Computed values

MnCo2Ni (P4/mmm); LDA (remark: not the ground state; doubtful); average volume per atom: 10 A^3/atom
SrRhIrGe2 (I-4m2), +0.5% biaxial strain in the (110) plane; r²SCAN; average volume per atom: 19 A^3/atom